First-principles data

Q: What does HISS give for O interstitial in amorphous In-Ga-O (In:Ga = 1:5) (peroxide dumbbell when relaxed at charge 0, O–Ga 1.89 Å and O–In 2.19 Å at one end, O–Ga 1.92/1.99 Å at the other) (remark: a learned potential made the glass; not checked against measurements, and a related check on crystals missed; a single hole may be bound too weakly; one site in one model; a lower form of another sort isn't counted)?
A: The correlation energy U including structural relaxation is -0.99 eV.

Q: What does TASK give for the •Ge≡Ge3 defect near the GeO2/Ge(001) interface (0.8 Å deep in Ge, measured from interface 1) (remark: one site in one model; the same calculation in HSE06 failed its lab check on Si and SiC)?
A: The effective electron correlation energy, U_eff, of the defect in charge state 0 is 0.58 eV.

Task: estimate the HISS result for the O-site N dopant in low-density a-InGaZnO4 (5.24 g/cc) (in place of an O atom that had two Ga neighbors at 1.81 and 1.86 Å and one Zn neighbor at 2.00 Å) (remark: a learned potential made the glass; not checked against measurements, and a related check on crystals missed; a single hole may be bound too weakly; one site in one model; includes a lasting rearrangement of the glass).
Answer: correlation energy U including structural relaxation 1.90 eV

Task: estimate the HISS result for a missing nitrogen atom near the interface of Al0.25Ga0.75N coherently grown on GaN(0001) (interface 2: N-polar GaN(000-1) against Al0.25Ga0.75N, site 0.9 Å into GaN with 1 Al and 3 Ga neighbours) (remark: one site in one model; the same calculation in HSE06 missed its lab check).
Answer: effective electron correlation energy, U_eff, of the defect in charge state +2 -0.16 eV, effective electron correlation energy, U_eff, of the defect in charge state +1 2.81 eV and effective electron correlation energy, U_eff, of the defect in charge state 0 0.16 eV

Task: estimate the DD-PBE0 result for O_i in a-In2O3 (site that at defect charge 0 hosts a peroxo group, with two O–In bonds of 2.12 and 2.20 Å from one O and two of 2.17 and 2.21 Å from the other) (remark: a learned potential made the glass; not checked against measurements, and a related check on crystals missed; a single hole may be bound too weakly; one site in one model).
Answer: correlation energy U including structural relaxation -0.81 eV

Task: estimate the DD-PBE0 result for nitrogen incorporated in place of oxygen in an amorphous Ga-Zn-O network (Ga-to-Zn ratio of 1 to 5) (parent site O, CN = 3: Ga (1.81 Å), Zn (1.86 Å), Zn (1.92 Å)) (remark: a learned potential made the glass; not checked against measurements, and a related check on crystals missed; a single hole may be bound too weakly; one site in one model; includes a lasting rearrangement of the glass).
Answer: correlation energy U including structural relaxation -0.03 eV

Q: What does HSE06 (relaxed in HSE06) give for interstitial molecular O2 in amorphous Ga2O3 (adjacent to a void, where the charge 0 state is a triplet O2 molecule with no metal bound to either O) (remark: a learned potential made the glass; not checked against measurements, and a related check on crystals missed; one site in one model)?
A: The correlation energy U including structural relaxation is 0.32 eV.

Q: What does HISS give for N on O's site in amorphous In-Zn oxide (In:Zn = 1:5) (at an O site originally bonded to Zn at 1.96 Å, Zn at 1.98 Å, Zn at 2.00 Å, In at 2.23 Å) (remark: a learned potential made the glass; not checked against measurements, and a related check on crystals missed; a single hole may be bound too weakly; one site in one model)?
A: The correlation energy U including structural relaxation is 0.54 eV.

Task: estimate the DFT (r2SCAN) result for the +2 charge state of a peroxide created by self-trapping of holes in a-Ga-Zn-O (Ga-to-Zn ratio of 1 to 1) (on atoms within a few Å of an O site at the top of the valence band, originally bonded to Zn at 1.86 Å, Ga at 1.97 Å, Zn at 2.01 Å, Zn at 2.01 Å) (remark: a learned potential made the glass; not checked against measurements, and a related check on crystals missed; a single hole may be bound too weakly; one site in one model; the holes would rather be in the valence band).
Answer: correlation energy U including structural relaxation 0.25 eV

Q: What does hybrid DFT (HSE06) give for the +2 charge state of a peroxide created by self-trapping of holes in a-Ga-Zn-O (Ga-to-Zn ratio of 5 to 1) (on atoms within a few Å of an O site at the top of the valence band, originally bonded to Ga at 1.75 Å, Ga at 1.79 Å) (remark: a learned potential made the glass; not checked against measurements, and a related check on crystals missed; a single hole may be bound too weakly; one site in one model)?
A: The correlation energy U including structural relaxation is -0.37 eV.

Q: What does DD-PBE0 give for the N_O defect in a-In-Ga-Zn-O with a cation ratio of In:Ga:Zn = 1:3:2 (threefold O site in the pristine host, with Ga at 1.84 Å, Zn at 1.89 Å and In at 2.16 Å) (remark: a learned potential made the glass; not checked against measurements, and a related check on crystals missed; a single hole may be bound too weakly; one site in one model; may include the glass's own relaxation)?
A: The correlation energy U including structural relaxation is 0.82 eV.

Task: estimate the HISS result for an interstitial O2 in amorphous InGaZnO_x (In:Ga:Zn = 1:3:6) (adjacent to a void, where the charge 0 state is a triplet O2 molecule with no metal bound to either O) (remark: a learned potential made the glass; not checked against measurements, and a related check on crystals missed; one site in one model).
Answer: correlation energy U including structural relaxation -0.36 eV

Task: estimate the DD-PBE0 result for the +2 charge state of a peroxide created by self-trapping of holes in a-In-Ga-O (In-to-Ga ratio of 1 to 2) (on atoms within a few Å of an O site at the top of the valence band, originally bonded to Ga at 1.81 Å, Ga at 1.86 Å) (remark: a learned potential made the glass; not checked against measurements, and a related check on crystals missed; a single hole may be bound too weakly; one site in one model).
Answer: correlation energy U including structural relaxation -0.42 eV

Task: estimate the DFT (r2SCAN) result for H interstitial near the interface of coherent Si0.5Ge0.5 on Si(001) (in Si0.5Ge0.5, 4.2 Å from interface 1, bonds to 2 Si in charge state +1, to 1 Si in charge state -1) (remark: one site in one model; the same calculation in HSE06 missed its lab check).
Answer: effective electron correlation energy, U_eff, of the defect in charge state 0 -0.25 eV

Task: estimate the HISS result for V_O near the interfaces of a HfO2/SiO2 bilayer on Si(001) (depth 2.6 Å in a-SiO2 from interface 4, the lower face of Si(001), with 2 Si nearest neighbours) (remark: one site in one model; includes a wider rearrangement of the stack; not converged with the cell's size; the same calculation in HSE06 missed its lab check).
Answer: effective electron correlation energy, U_eff, of the defect in charge state +1 -0.54 eV

Task: estimate the TASK result for a Si dangling bond (backed by two Si and one O) near the interface of ZrO2/SiO2 on Si(001) (0.5 Å into the Si from interface 4, the lower (001) face of Si against SiO2) (remark: one site in one model; the same calculation in HSE06 failed its lab check).
Answer: effective electron correlation energy, U_eff, of the defect in charge state 0 0.98 eV